Relaxed structures from a DFT study of W on Si's site at the C core of the Lomer edge dislocation in SiC (F-43m)

They can include metastable forms and reference structures, such as a clean host or a free molecule. Learned potentials proposed many of the starting structures, and made any amorphous part.

The defect in the dipole's cell (C280Si279W, net moment 2 μB), relaxed in r2SCAN:
560
Lattice="15.3561 -15.482 -1.5404 15.3562 15.482 1.5401 0 0 12.3218" pbc="T T T"
Si 15.321 -13.817 0
C 16.973 -12.724 0
C 13.924 -12.648 0
Si 15.748 -9.397 0
Si 18.827 -9.445 0
Si 12.737 -9.32 0
Si 9.729 -9.209 0
C 20.429 -8.357 -0.001
C 14.276 -8.266 0
C 17.313 -8.306 0
C 8.187 -8.196 0
C 11.27 -8.209 0
Si 6.649 -5.163 0
Si 9.725 -5.163 0
Si 12.733 -5.073 0
Si 15.727 -4.99 0
Si 18.814 -4.951 0
Si 21.951 -4.901 -0.005
Si 25.136 -4.901 -0.005
C 8.187 -4.178 0
C 5.179 -4.06 0
C 11.195 -4.06 0
C 14.161 -3.907 0
C 17.208 -3.861 0
C 20.331 -3.792 0.002
C 26.757 -3.792 0.002
C 23.543 -3.749 -0.043
Si 7.038 -1.04 0
Si 9.336 -1.041 0
Si 4.181 -0.678 0
Si 12.194 -0.678 0
Si 1.133 -0.582 0
Si 15.242 -0.582 0
Si 18.338 -0.51 -0.002
Si 28.749 -0.51 -0.002
Si 21.496 -0.335 -0.008
Si 25.592 -0.335 -0.008
C 15.077 -14.903 1.541
Si 14.078 -11.561 1.541
Si 17.125 -11.632 1.541
C 18.76 -10.562 1.54
C 15.667 -10.489 1.541
C 12.678 -10.375 1.541
Si 8.187 -7.185 1.54
Si 11.272 -7.188 1.54
Si 14.286 -7.197 1.54
Si 17.323 -7.194 1.54
Si 20.43 -7.211 1.54
Si 23.543 -7.214 1.54
C 6.641 -6.178 1.54
C 9.734 -6.178 1.54
C 12.776 -6.119 1.54
C 15.785 -6.084 1.54
C 18.864 -6.077 1.54
C 21.983 -6.047 1.54
Si 8.187 -3.176 1.54
Si 5.253 -3.018 1.54
Si 11.122 -3.018 1.54
Si 14.032 -2.822 1.54
Si 17.076 -2.758 1.54
Si 20.209 -2.657 1.54
Si 26.879 -2.658 1.54
W 23.545 -2.411 1.54
C 6.773 -2.049 1.54
C 9.602 -2.049 1.54
C 3.935 -1.758 1.54
C 12.44 -1.758 1.54
C 15.451 -1.669 1.54
C 18.525 -1.606 1.54
C 28.562 -1.606 1.54
C 21.634 -1.409 1.54
C 25.454 -1.408 1.54
Si 6.237 1.435 1.54
Si 10.138 1.434 1.54
Si 3.052 1.598 1.54
Si 13.323 1.598 1.54
Si 16.41 1.665 1.54
Si 19.426 1.768 1.54
Si 27.661 1.768 1.54
Si 22.255 2.084 1.54
Si 24.832 2.084 1.54
C 8.187 2.408 1.54
C 4.782 2.655 1.54
C 11.593 2.655 1.54
C 14.758 2.758 1.54
C 17.807 2.834 1.54
C 20.699 3.047 1.54
C 26.388 3.047 1.54
C 23.544 3.321 1.54
Si 6.621 5.943 1.54
Si 9.753 5.943 1.54
Si 12.904 6.037 1.54
Si 15.983 6.085 1.54
Si 18.993 6.161 1.54
Si 22.002 6.273 1.54
C 8.187 7.107 1.54
C 11.301 7.125 1.539
C 14.418 7.176 1.54
C 17.455 7.216 1.54
C 20.461 7.273 1.54
Si 18.998 10.409 1.54
Si 12.917 10.531 1.54
Si 16.003 10.491 1.54
C 14.523 11.621 1.541
C 17.57 11.575 1.54
Si 15.319 -13.818 3.082
C 16.972 -12.724 3.081
C 13.923 -12.647 3.084
Si 15.748 -9.397 3.081
Si 18.826 -9.445 3.081
Si 12.737 -9.32 3.081
Si 9.729 -9.208 3.081
C 20.429 -8.357 3.082
C 14.276 -8.265 3.081
C 17.313 -8.305 3.081
C 8.187 -8.196 3.081
C 11.27 -8.208 3.081
Si 6.649 -5.163 3.081
Si 9.725 -5.163 3.081
Si 12.732 -5.073 3.081
Si 15.727 -4.99 3.081
Si 18.814 -4.95 3.081
Si 21.951 -4.901 3.085
Si 25.136 -4.901 3.085
C 8.187 -4.178 3.081
C 5.179 -4.06 3.081
C 11.195 -4.06 3.081
C 14.161 -3.907 3.081
C 17.208 -3.861 3.08
C 20.331 -3.792 3.079
C 26.757 -3.792 3.079
C 23.543 -3.749 3.124
Si 7.038 -1.04 3.081
Si 9.336 -1.041 3.081
Si 4.181 -0.677 3.081
Si 12.194 -0.678 3.081
Si 1.133 -0.582 3.081
Si 15.242 -0.582 3.081
Si 18.338 -0.51 3.082
Si 28.749 -0.51 3.082
Si 21.496 -0.335 3.089
Si 25.592 -0.335 3.089
C 5.9 0.377 3.081
C 10.475 0.376 3.081
C 2.804 0.516 3.081
C 13.571 0.515 3.081
C 16.654 0.579 3.081
C 19.735 0.691 3.089
C 27.353 0.691 3.089
C 22.72 1.066 3.08
C 24.367 1.065 3.08
Si 8.187 3.576 3.081
Si 4.908 3.76 3.081
Si 11.467 3.76 3.081
Si 14.606 3.85 3.081
Si 17.653 3.92 3.082
Si 20.608 4.099 3.081
Si 26.479 4.099 3.081
Si 23.544 4.286 3.081
C 6.596 4.782 3.081
C 9.778 4.781 3.081
C 12.97 4.92 3.081
C 16.064 4.993 3.081
C 19.053 5.107 3.081
C 22.013 5.268 3.081
C 25.074 5.268 3.081
Si 11.301 8.271 3.081
Si 14.408 8.287 3.081
Si 17.445 8.285 3.081
Si 20.459 8.294 3.081
C 9.748 9.434 3.081
C 12.867 9.404 3.081
C 15.946 9.398 3.081
C 18.954 9.362 3.081
Si 14.655 12.724 3.081
Si 17.698 12.66 3.081
C 16.28 13.813 3.081
C 15.07 -14.905 4.621
Si 14.077 -11.561 4.622
Si 17.124 -11.632 4.621
C 18.76 -10.562 4.621
C 15.666 -10.488 4.622
C 12.678 -10.374 4.621
Si 8.187 -7.184 4.621
Si 11.272 -7.188 4.621
Si 14.286 -7.197 4.621
Si 17.323 -7.194 4.621
Si 20.43 -7.211 4.624
Si 23.543 -7.213 4.623
C 6.641 -6.177 4.621
C 9.734 -6.177 4.621
C 12.777 -6.119 4.621
C 15.786 -6.083 4.621
C 18.864 -6.077 4.621
C 21.981 -6.048 4.627
Si 8.187 -3.175 4.621
Si 5.251 -3.018 4.621
Si 11.123 -3.018 4.621
Si 14.038 -2.822 4.621
Si 17.092 -2.759 4.62
Si 20.251 -2.667 4.619
Si 26.836 -2.667 4.619
Si 23.543 -2.531 4.629
C 6.772 -2.049 4.621
C 9.603 -2.05 4.621
C 3.931 -1.759 4.621
C 12.443 -1.759 4.621
C 15.461 -1.67 4.62
C 18.554 -1.61 4.62
C 28.533 -1.61 4.62
C 21.759 -1.474 4.618
C 25.328 -1.474 4.618
Si 6.236 1.435 4.621
Si 10.139 1.434 4.621
Si 3.051 1.598 4.621
Si 13.324 1.598 4.621
Si 16.412 1.664 4.622
Si 19.427 1.768 4.626
Si 27.66 1.768 4.626
Si 22.254 2.085 4.621
Si 24.833 2.085 4.621
C 8.186 2.408 4.621
C 4.781 2.655 4.621
C 11.593 2.654 4.621
C 14.759 2.757 4.621
C 17.808 2.835 4.624
C 20.699 3.048 4.622
C 26.388 3.048 4.622
C 23.544 3.321 4.621
Si 6.621 5.943 4.622
Si 9.753 5.943 4.622
Si 12.904 6.037 4.621
Si 15.983 6.085 4.621
Si 18.994 6.162 4.621
Si 22.002 6.273 4.621
C 8.187 7.107 4.622
C 11.301 7.125 4.622
C 14.418 7.176 4.621
C 17.455 7.216 4.621
C 20.461 7.273 4.621
Si 18.998 10.409 4.621
Si 12.917 10.531 4.621
Si 16.003 10.491 4.621
C 14.523 11.621 4.62
C 17.57 11.575 4.621
Si 15.315 -13.82 6.161
C 13.918 -12.651 6.161
C 16.97 -12.726 6.161
Si 15.748 -9.396 6.161
Si 18.827 -9.445 6.162
Si 12.737 -9.32 6.161
Si 9.729 -9.208 6.161
C 20.43 -8.358 6.163
C 14.276 -8.265 6.161
C 17.314 -8.305 6.161
C 8.187 -8.196 6.161
C 11.27 -8.208 6.161
Si 6.649 -5.163 6.161
Si 9.726 -5.163 6.161
Si 12.734 -5.073 6.161
Si 15.73 -4.989 6.161
Si 18.819 -4.949 6.161
Si 21.963 -4.881 6.161
Si 25.124 -4.882 6.161
C 8.187 -4.178 6.161
C 5.178 -4.06 6.161
C 11.196 -4.06 6.161
C 14.163 -3.907 6.161
C 17.213 -3.861 6.161
C 20.337 -3.791 6.16
C 26.75 -3.791 6.16
C 23.544 -3.693 6.168
Si 7.038 -1.04 6.161
Si 9.337 -1.041 6.161
Si 4.178 -0.678 6.161
Si 12.196 -0.678 6.161
Si 1.127 -0.583 6.161
Si 15.248 -0.583 6.161
Si 18.352 -0.515 6.161
Si 28.735 -0.515 6.161
Si 21.546 -0.362 6.162
Si 25.542 -0.362 6.161
C 5.898 0.376 6.161
C 10.477 0.376 6.161
C 2.8 0.515 6.161
C 13.574 0.514 6.161
C 16.662 0.576 6.161
C 19.756 0.676 6.162
C 27.331 0.676 6.162
C 22.725 1.068 6.161
C 24.363 1.068 6.161
Si 8.187 3.576 6.162
Si 4.907 3.76 6.162
Si 11.467 3.76 6.162
Si 14.607 3.85 6.162
Si 17.654 3.92 6.163
Si 20.609 4.1 6.162
Si 26.479 4.1 6.162
Si 23.544 4.287 6.161
C 6.596 4.782 6.162
C 9.778 4.781 6.162
C 12.971 4.919 6.162
C 16.064 4.993 6.162
C 19.053 5.108 6.162
C 22.013 5.269 6.161
C 25.074 5.269 6.161
Si 11.301 8.271 6.164
Si 14.408 8.288 6.162
Si 17.445 8.285 6.161
Si 20.459 8.294 6.161
C 9.75 9.434 6.168
C 12.867 9.405 6.162
C 15.945 9.398 6.161
C 18.954 9.363 6.161
Si 14.639 12.723 6.161
Si 17.693 12.66 6.161
C 16.27 13.812 6.161
C 15.069 -14.906 7.701
Si 14.077 -11.562 7.7
Si 17.124 -11.632 7.701
C 18.759 -10.563 7.701
C 15.666 -10.489 7.7
C 12.678 -10.374 7.701
Si 8.187 -7.184 7.702
Si 11.272 -7.188 7.701
Si 14.287 -7.197 7.701
Si 17.325 -7.193 7.701
Si 20.433 -7.206 7.701
Si 23.543 -7.209 7.701
C 6.641 -6.177 7.701
C 9.734 -6.177 7.701
C 12.777 -6.119 7.701
C 15.787 -6.083 7.701
C 18.866 -6.076 7.701
C 21.988 -6.037 7.701
Si 8.187 -3.175 7.701
Si 5.251 -3.017 7.701
Si 11.124 -3.017 7.701
Si 14.04 -2.822 7.701
Si 17.095 -2.759 7.701
Si 20.255 -2.667 7.701
Si 26.833 -2.667 7.701
Si 23.544 -2.534 7.701
C 6.771 -2.049 7.701
C 9.603 -2.05 7.701
C 3.93 -1.759 7.701
C 12.444 -1.759 7.701
C 15.463 -1.671 7.701
C 18.557 -1.612 7.701
C 28.53 -1.611 7.701
C 21.769 -1.479 7.701
C 25.319 -1.479 7.701
Si 6.235 1.434 7.701
Si 10.14 1.434 7.701
Si 3.049 1.597 7.701
Si 13.326 1.597 7.701
Si 16.416 1.662 7.701
Si 19.436 1.76 7.701
Si 27.652 1.76 7.701
Si 22.254 2.085 7.701
Si 24.833 2.085 7.701
C 8.186 2.408 7.701
C 4.78 2.654 7.701
C 11.594 2.654 7.701
C 14.761 2.756 7.701
C 17.813 2.831 7.701
C 20.7 3.048 7.701
C 26.387 3.048 7.701
C 23.544 3.321 7.701
Si 6.621 5.943 7.702
Si 9.753 5.943 7.702
Si 12.904 6.037 7.702
Si 15.982 6.086 7.702
Si 18.994 6.162 7.701
Si 22.002 6.274 7.701
C 8.187 7.107 7.703
C 11.301 7.124 7.703
C 14.417 7.177 7.702
C 17.454 7.217 7.701
C 20.461 7.274 7.701
Si 18.997 10.409 7.701
Si 12.912 10.533 7.701
Si 16.001 10.492 7.701
C 14.518 11.621 7.701
C 17.568 11.575 7.701
Si 15.319 -13.818 9.24
C 16.972 -12.725 9.241
C 13.923 -12.647 9.239
Si 15.748 -9.397 9.241
Si 18.827 -9.445 9.24
Si 12.737 -9.32 9.241
Si 9.729 -9.208 9.241
C 20.429 -8.358 9.239
C 14.276 -8.265 9.241
C 17.313 -8.305 9.241
C 8.187 -8.196 9.242
C 11.27 -8.208 9.241
Si 6.649 -5.163 9.242
Si 9.726 -5.163 9.242
Si 12.734 -5.073 9.242
Si 15.73 -4.99 9.242
Si 18.819 -4.949 9.242
Si 21.963 -4.881 9.241
Si 25.124 -4.882 9.241
C 8.187 -4.178 9.242
C 5.178 -4.06 9.242
C 11.196 -4.06 9.242
C 14.163 -3.907 9.242
C 17.213 -3.861 9.242
C 20.337 -3.791 9.242
C 26.75 -3.792 9.242
C 23.544 -3.693 9.235
Si 7.038 -1.04 9.242
Si 9.337 -1.041 9.242
Si 4.178 -0.678 9.242
Si 12.196 -0.678 9.241
Si 1.127 -0.583 9.242
Si 15.248 -0.583 9.241
Si 18.352 -0.515 9.241
Si 28.735 -0.515 9.241
Si 21.546 -0.362 9.241
Si 25.542 -0.362 9.241
C 5.898 0.376 9.242
C 10.477 0.376 9.242
C 2.8 0.514 9.242
C 13.574 0.514 9.242
C 16.661 0.576 9.242
C 19.756 0.676 9.241
C 27.331 0.676 9.241
C 22.724 1.068 9.241
C 24.363 1.068 9.241
Si 8.187 3.575 9.241
Si 4.907 3.76 9.241
Si 11.467 3.759 9.241
Si 14.607 3.849 9.241
Si 17.654 3.92 9.24
Si 20.609 4.1 9.241
Si 26.479 4.1 9.241
Si 23.544 4.287 9.241
C 6.596 4.781 9.242
C 9.778 4.78 9.242
C 12.971 4.918 9.241
C 16.065 4.993 9.241
C 19.053 5.107 9.241
C 22.013 5.269 9.241
C 25.074 5.269 9.241
Si 11.297 8.276 9.241
Si 14.406 8.288 9.241
Si 17.444 8.285 9.241
Si 20.459 8.294 9.242
C 9.743 9.445 9.242
C 12.864 9.406 9.242
C 15.944 9.399 9.242
C 18.954 9.363 9.241
Si 14.636 12.723 9.242
Si 17.691 12.66 9.242
C 16.268 13.812 9.241
C 15.077 -14.903 10.781
Si 14.078 -11.562 10.781
Si 17.125 -11.632 10.781
C 18.76 -10.562 10.781
C 15.667 -10.489 10.781
C 12.678 -10.375 10.781
Si 8.187 -7.184 10.782
Si 11.272 -7.188 10.782
Si 14.286 -7.197 10.781
Si 17.323 -7.194 10.781
Si 20.43 -7.211 10.778
Si 23.543 -7.213 10.78
C 6.641 -6.177 10.782
C 9.734 -6.178 10.782
C 12.777 -6.119 10.782
C 15.786 -6.084 10.781
C 18.864 -6.077 10.781
C 21.981 -6.048 10.775
Si 8.187 -3.175 10.782
Si 5.251 -3.018 10.782
Si 11.123 -3.018 10.782
Si 14.038 -2.822 10.782
Si 17.092 -2.759 10.782
Si 20.251 -2.667 10.784
Si 26.836 -2.667 10.784
Si 23.543 -2.531 10.774
C 6.772 -2.049 10.782
C 9.603 -2.05 10.782
C 3.931 -1.759 10.782
C 12.443 -1.759 10.782
C 15.461 -1.67 10.782
C 18.554 -1.61 10.783
C 28.533 -1.61 10.783
C 21.759 -1.474 10.784
C 25.328 -1.474 10.784
Si 6.236 1.435 10.782
Si 10.139 1.434 10.782
Si 3.05 1.597 10.781
Si 13.324 1.597 10.781
Si 16.412 1.664 10.781
Si 19.427 1.768 10.776
Si 27.66 1.768 10.776
Si 22.254 2.085 10.781
Si 24.833 2.085 10.781
C 8.186 2.408 10.782
C 4.781 2.654 10.782
C 11.593 2.654 10.782
C 14.759 2.757 10.781
C 17.808 2.835 10.779
C 20.699 3.048 10.781
C 26.388 3.048 10.781
C 23.544 3.321 10.781
Si 6.621 5.943 10.781
Si 9.753 5.943 10.781
Si 12.904 6.037 10.781
Si 15.983 6.085 10.781
Si 18.993 6.162 10.781
Si 22.002 6.274 10.782
C 8.187 7.107 10.78
C 11.301 7.124 10.78
C 14.417 7.176 10.781
C 17.454 7.216 10.781
C 20.461 7.273 10.782
Si 18.997 10.409 10.782
Si 12.912 10.532 10.782
Si 16.001 10.492 10.782
C 14.518 11.621 10.782
C 17.568 11.575 10.782
C 5.9 0.377 12.322
C 10.475 0.376 12.322
C 2.804 0.515 12.322
C 13.571 0.515 12.322
C 16.654 0.579 12.321
C 19.735 0.691 12.313
C 27.353 0.691 12.313
C 22.72 1.066 12.322
C 24.367 1.065 12.322
Si 8.187 3.576 12.322
Si 4.908 3.76 12.322
Si 11.467 3.76 12.322
Si 14.606 3.85 12.322
Si 17.653 3.92 12.321
Si 20.608 4.099 12.321
Si 26.479 4.099 12.321
Si 23.544 4.286 12.322
C 6.596 4.782 12.322
C 9.778 4.781 12.322
C 12.97 4.92 12.321
C 16.064 4.993 12.321
C 19.053 5.107 12.322
C 22.013 5.268 12.322
C 25.074 5.268 12.322
Si 11.301 8.271 12.319
Si 14.408 8.288 12.322
Si 17.445 8.285 12.322
Si 20.459 8.294 12.322
C 9.75 9.434 12.315
C 12.867 9.405 12.321
C 15.945 9.398 12.322
C 18.954 9.363 12.322
Si 14.639 12.723 12.322
Si 17.693 12.66 12.322
C 16.27 13.812 12.322
